Compound	System	Theory	Remark	Result
HCO on Ru(10-15) at an initial Cp coverage of 1.8 nm⁻²	simulation cell of 1.69 nm² in the surface plane	RPBE//rev-vdW-DF2	the same calculation in rev-vdW-DF2 missed its lab check on clean surfaces	formation energy (against CH4(g), H2O(g) and H2(g)) 1.71 eV
NH2NH on Br/Mo(321) at an Br precoverage of 6.3 atoms/nm²	simulation cell of 1.11 nm² in the surface plane	rev-vdW-DF2	this method missed its lab check on clean surfaces	formation energy (against NH3(g) and H2(g)) 0.16 eV; change in adsorption energy from the clean surface (positive if weaker) 0.51 eV
adsorbed AlBrI on the Al-terminated ZrAl3(110) slab in the D0₂₃ structure	-	rev-vdW-DF2	this method missed its lab check	formation energy (against Al(s), HBr(g), HI(g) and H2(g)) -3.57 eV
O vacancy near the Si(110)/nitrided SiO2 interface	3.4 Å into the amorphous SiO2 from interface 1, site bonded to 2 Si, EF at the VBM of Si, vs. O2 molecules	HISS	one site in one model; not checked against measurements	formation energy (charge +2) 7.08 eV; formation energy (charge +1) 7.30 eV; formation energy (charge 0) 6.03 eV
CH3C(C)OH_ads on iridium (100)	-	r2SCAN+rVV10//rev-vdW-DF2	the same calculation in rev-vdW-DF2 missed its lab check	formation energy (against CH4(g), H2O(g) and H2(g)) 2.13 eV
CHCHCCHO_ads on rhodium (100)	-	rev-vdW-DF2	this method missed its lab check	formation energy (against CH4(g), H2O(g) and H2(g)) 3.43 eV
Ni(CH3C(CH2)CH3)(tmeda)Cl adsorbed on Al-terminated Ni2Al3(10-11)	tmeda: tetramethylethylenediamine	RPBE//rev-vdW-DF2	the same calculation in rev-vdW-DF2 missed its lab check; a pose with a barely broken bond is lower; some starts fell apart, so it may be short-lived	formation energy (against Ni(s), CH4(g), NH3(g), HCl(g) and H2(g)) 10.68 eV
interstitial O2 molecule in a-InGaZnO of composition In:Ga:Zn = 1:4:1	mean of sites neighboring voids, εF at the CBM, chemical potential set by O2 gas	HISS	a learned potential made the glass; not checked against measurements, and a related check on crystals missed; without dispersion	formation energy (charge 0) 1.17 eV; formation energy (charge -1) -0.14 eV; formation energy (charge -2) -1.22 eV
interstitial O near the interface of SiO2 on the polar faces of 4H-SiC	0.6 Å into the amorphous SiO2 from interface 2, the C face, (000-1), of 4H-SiC against SiO2, bonded to 2 Si at charge 0, bonded to 2 Si at charge -2, Fermi level at the VBM of 4H-SiC, against O2 molecules	r²SCAN	one site in one model; the defect moves or rebonds away from this site; not checked against measurements	formation energy (charge 0) -2.24 eV
interstitial H atom in the vicinity of the a-Al2O3/a-Si3N4 interface	amorphous Si3N4 layer, 2.3 Å away from interface 2, bonded to 1 nitrogen when the charge is +1, and to 1 aluminum and 1 silicon when it is -1, Fermi level at the top of the valence band of amorphous Si3N4, with respect to H2 molecules	HISS	one site in one model; its depth differs with its charge; not checked against measurements	formation energy (charge -1) 2.44 eV
H interstitial near the HfO2/GaN(0001) interface	4.6 Å into amorphous HfO2 from interface 2 (N face, (000-1), of GaN against HfO2), bonded to 1 O at charge +1 and to 3 Hf at charge -1, EF at the GaN VBM, vs. H2 molecules	HSE	one site in one model; the H stays a proton, with its electrons on the stack's own atoms; not converged with the cell's size; not checked against measurements	formation energy (charge 0) 1.21 eV
SiF3 on the Si-terminated PtSi(011) surface (axes b < a < c) with a precoverage of 10.1 Si per nm²	simulation cell of 1.58 nm² in the surface plane	rev-vdW-DF2	this method missed its lab check on clean surfaces	formation energy (against HF(g), SiH4(g) and H2(g)) -4.43 eV; change in adsorption energy from the clean surface (positive if weaker) 0.24 eV